{"compound": "Ni7Li3Cu2", "space_group": "Pmm2", "method": "PBEsol+DMFT", "largest paramagnetic-state d-shell local moment at long times [μB]": 0.265, "largest instantaneous d-shell magnetic moment [μB]": 1.005, "ratio of the quasiparticle effective mass to the band mass": 2.048}
{"compound": "Fe6SiGe2", "space_group": "P-62m, No. 189", "method": "PBEsol+DMFT", "largest paramagnetic-state d-shell local moment at long times [μB]": 1.696, "largest instantaneous d-shell magnetic moment [μB]": 2.241, "ratio of the quasiparticle effective mass to the band mass": 3.492}
{"compound": "Ti3Fe2Al (1 0 1) surface", "space_group": "P4/mmm, No. 123", "system": "slab thickness = 8.3 Å", "method": "PBEsol+DMFT", "largest paramagnetic-state d-shell local moment at long times [μB]": 0.367, "largest instantaneous d-shell magnetic moment [μB]": 1.790, "ratio of the quasiparticle effective mass to the band mass": 1.303}
{"compound": "Heusler MnCo2Ge", "system": "substitutional Fe on the Mn site, 1/8 substitution", "method": "PBEsol+DMFT", "largest paramagnetic-state d-shell local moment at long times [μB]": 3.416, "largest instantaneous d-shell magnetic moment [μB]": 3.594}
{"compound": "gamma2-Mn5Al8", "space_group": "R3m, No. 160", "system": "substitutional Mg on the Al site (next to 9 Al and 3 Mn), 1/16 substitution", "method": "PBEsol+DMFT", "largest paramagnetic-state d-shell local moment at long times [μB]": 2.800, "largest instantaneous d-shell magnetic moment [μB]": 3.152}
{"compound": "TiRhCo4", "space_group": "F-43m", "system": "Zr substituting for Ti, 1 in 4", "method": "PBEsol+DMFT", "largest paramagnetic-state d-shell local moment at long times [μB]": 0.684, "largest instantaneous d-shell magnetic moment [μB]": 1.607}
{"compound": "MgMnIn4S8", "space_group": "R3m, No. 160", "method": "PBEsol+DMFT", "remark": "not the ground state", "largest paramagnetic-state d-shell local moment at long times [μB]": 4.779, "largest instantaneous d-shell magnetic moment [μB]": 4.802}
{"compound": "Mg3Y2Co2", "space_group": "P2/m, No. 10", "method": "PBEsol+DMFT", "largest paramagnetic-state d-shell local moment at long times [μB]": 0.293, "largest instantaneous d-shell magnetic moment [μB]": 1.446, "ratio of the quasiparticle effective mass to the band mass": 1.349}
{"compound": "Mn2Ir", "system": "(010)-oriented film, ~7 Å thick", "method": "PBEsol+DMFT", "remark": "not the ground state", "largest paramagnetic-state d-shell local moment at long times [μB]": 3.747, "largest instantaneous d-shell magnetic moment [μB]": 3.881}
{"compound": "CV2", "space_group": "P-3m1, No. 164", "method": "PBEsol+DMFT", "largest paramagnetic-state d-shell local moment at long times [μB]": 0.107, "largest instantaneous d-shell magnetic moment [μB]": 1.771, "ratio of the quasiparticle effective mass to the band mass": 1.206}
{"compound": "BaSrMnO4", "space_group": "I4mm", "method": "PBEsol+DMFT", "largest paramagnetic-state d-shell local moment at long times [μB]": 2.963, "largest instantaneous d-shell magnetic moment [μB]": 3.167}
{"compound": "Cr2Rh5 (0 0 1) surface", "space_group": "C2/c, No. 15", "system": "slab thickness = 6.7 Å", "method": "PBEsol+DMFT", "largest paramagnetic-state d-shell local moment at long times [μB]": 3.946, "largest instantaneous d-shell magnetic moment [μB]": 4.108}